{"formula": "Ta3SiC4", "sg": "P-43m", "xc": "PET-OMat-S (machine-learned potential)", "lowest zone-center optical phonon frequency (negative if imaginary) [cm^-1]": 115.4}
{"formula": "fluorite-type Al2Cu", "xc": "EAM (force field)", "lowest zone-center optical phonon frequency (negative if imaginary) [cm^-1]": 223.2}
{"formula": "HgBe4Te5", "sg": "I-4m2", "xc": "SevenNet-l3i5 (machine-learned potential)", "lowest zone-center optical phonon frequency (negative if imaginary) [cm^-1]": 27.02}
{"formula": "rutile hafnium oxide", "case": "+2% biaxial strain in the (001) plane, other dimensions held", "experiment": "unstrained HfO2 (phase not stated): electronic permittivity 4 (refractive index squared)", "xc": "GGA-PBE", "lowest zone-center optical phonon frequency (negative if imaginary) [cm^-1]": 90.67, "mean clamped-ion dielectric constant": 4.635}
{"formula": "B2 LaMg", "sg": "Pm-3m", "case": "+1% biaxial strain in the (110) plane", "xc": "r²SCAN", "lowest zone-center optical phonon frequency (negative if imaginary) [cm^-1]": 190.3}
{"formula": "CuFePt3Ni3", "sg": "P-4m2", "xc": "PET-OMat-S (machine-learned potential)", "lowest zone-center optical phonon frequency (negative if imaginary) [cm^-1]": 87.09}
{"formula": "CuAu-type NaBi", "xc": "GGA-PBEsol", "lowest zone-center optical phonon frequency (negative if imaginary) [cm^-1]": 101.3}
{"formula": "NaAgTaNbO6", "sg": "R3", "xc": "MACE-MPA-0 (machine-learned potential)", "lowest zone-center optical phonon frequency (negative if imaginary) [cm^-1]": 75.62}